{"formula": "As3 B1 In4 Sb2", "sg": "R3m, No. 160", "case": "(11-20) biaxial strain, ε_∥ = +1.5%, ε_⊥ = 0", "xc": "PET-OMat-S (machine-learned potential)", "energy relative to the unstrained cell [meV/atom]": 4.718, "mean in-plane stress, positive in tension [GPa]": 1.699}
{"formula": "CuMoO4-III", "sg": "P-1", "case": "-1% biaxial strain in the (001) plane", "xc": "MACE-MPA-0 (machine-learned potential)", "energy relative to the unstrained cell [meV/atom]": 1.102, "mean in-plane stress, positive in tension [GPa]": -1.519}
{"formula": "indium gallium nitride In4GaN5", "sg": "I4/m, No. 87", "case": "+0.8% [100] uniaxial strain", "xc": "GFN1-xTB (tight binding)", "energy relative to the unstrained cell [meV/atom]": 0.575, "uniaxial stress, positive in tension [GPa]": 1.594}
{"formula": "L10 PtMn", "case": "+0.75% [100] uniaxial strain", "xc": "GGA-PBEsol", "energy relative to the unstrained cell [meV/atom]": 0.597, "uniaxial stress, positive in tension [GPa]": 1.898}
{"formula": "AuIn", "sg": "Pnma", "case": "+3.6% uniaxial strain along [100], other dimensions held", "xc": "HSE06", "remark": "doubtful", "energy relative to the unstrained cell [meV/atom]": 7.192}
{"formula": "hafnium titanium nickel silicide HfTiNi2Si2", "sg": "Amm2, No. 38", "case": "-1.5% equibiaxial strain in (001)", "xc": "SevenNet-l3i5 (machine-learned potential)", "remark": "doubtful: it relaxed to a cell whose proportions differ from the given one's by over 8%", "energy relative to the unstrained cell [meV/atom]": 3.873, "mean in-plane stress, positive in tension [GPa]": -2.908}
{"formula": "double perovskite LiLa2TaO6", "case": "shear strain of +2.4% between the [100] and [010] directions", "xc": "TM", "energy relative to the unstrained cell [meV/atom]": 1.336, "shear stress [GPa]": 1.288}
{"formula": "potassium strontium cadmium telluride K2SrCd2Te4", "sg": "C2/m, No. 12", "case": "(010) biaxial strain, ε_∥ = -2.4%, ε_⊥ = 0", "xc": "r²SCAN", "energy relative to the unstrained cell [meV/atom]": 6.677, "mean in-plane stress, positive in tension [GPa]": -1.162}
{"formula": "C6H6N4O2", "sg": "P-1, No. 2", "case": "+3% equibiaxial strain in (001)", "xc": "rVV10", "energy relative to the unstrained cell [meV/atom]": 1.539, "mean in-plane stress, positive in tension [GPa]": 0.870}
{"formula": "Ti2N2S", "sg": "Cmc21", "case": "+2% uniaxial strain along [001]", "xc": "GGA-PBEsol", "energy relative to the unstrained cell [meV/atom]": 1.625, "uniaxial stress, positive in tension [GPa]": 1.533}
{"formula": "Ga2 In1 Se2 Te1", "case": "2D slab, ε_yy = +3%, other strain components zero, y in-plane and ⊥ shortest lattice vector", "xc": "PET-OMAD-S (machine-learned potential)", "energy relative to the unstrained cell [meV/atom]": 5.044, "uniaxial stress, positive in tension [N/m]": 1.556}
{"formula": "Hf3FeIr2", "sg": "P4/mmm", "case": "+2.4% biaxial strain in the (001) plane", "xc": "PET-OMat-S (machine-learned potential)", "energy relative to the unstrained cell [meV/atom]": 11.78, "mean in-plane stress, positive in tension [GPa]": 5.098}
{"formula": "α-gallium(III) oxide", "sg": "R-3c, No. 167", "case": "shear strain of +0.75% between the [0001] and [11-20] directions", "xc": "r²SCAN", "energy relative to the unstrained cell [meV/atom]": 0.163, "shear stress [GPa]": 0.657}
{"formula": "Ge13 Si1 Sn2", "sg": "P3m1, No. 156", "case": "shear strain of +1.8% between the [0001] and [11-20] directions", "xc": "r²SCAN", "energy relative to the unstrained cell [meV/atom]": 0.998, "shear stress [GPa]": 0.737}
{"formula": "dicesium uranyl tetrachloride", "sg": "C2/m, No. 12", "case": "+1.5% equibiaxial strain in (010)", "xc": "GGA-PBEsol", "energy relative to the unstrained cell [meV/atom]": 0.972, "mean in-plane stress, positive in tension [GPa]": 0.357}
{"formula": "arsenic selenide", "case": "2D slab, strained -1.2% along both in-plane axes", "xc": "GGA-PBEsol", "energy relative to the unstrained cell [meV/atom]": 2.232, "mean in-plane stress, positive in tension [N/m]": -0.702}